EAM (force field) predicts that Fe2Pt5Ni3 (C2/m) (+1% uniaxial strain along [010]) has an energy relative to the unstrained cell of 0.294 meV/atom and a uniaxial stress, positive in tension of 0.737 GPa.
DFT-r2SCAN predicts that MnBiNO (P4/nmm) (at 12 GPa) has a reflectance at 589 nm of 31.93 %, a refractive index at 589 nm of 2.178, an extinction coefficient at 589 nm of 1.643, a refractive index at 193 nm of 2.295 and an extinction coefficient at 193 nm of 1.712.
DFT-HSE06 predicts that Sr2RhCdN (P4/mmm) (on the lattice of Sr2RhZnN) has a density of states within about 0.2 eV of the Fermi level of 0.236 states/eV per atom.
SevenNet-0+D3(BJ) (machine-learned potential) predicts that C8H2Cl4O4 (C2/m) (remark: without LO-TO splitting) has a highest zone-center phonon of 2255 cm-1.